DFT results

crystal	space group	functional	V/N [Å³ per atom]
Al₃Cu₂Ca₄	C2/m	DFT-r2SCAN	24.1
Tl3BiSn2Te6	C2/m	r²SCAN+rVV10	33.0
NbOICl₂	C2	r²SCAN+rVV10	25.7
Fr2NpO3	Cmc21	r²SCAN+rVV10	24.4
TiCrB	C2/m	DFT-r2SCAN	10.9
AuCuRb₂I₆	C2/m	r²SCAN+rVV10	38.3
TlPuCl4	C2/c	r²SCAN+rVV10	30.3
Ga₃Cu₅Y₂	Ibam	DFT-r2SCAN	16.6